First-principles data

According to DFT-r2SCAN, TiGeF6 [P1] has an atomic volume of 15.5 Å³/atom.
At the r2SCANh level, La$_7$ThTa$_7$SiO$_{32}$ [P1] shows an atomic volume of 13.3 Å³/atom.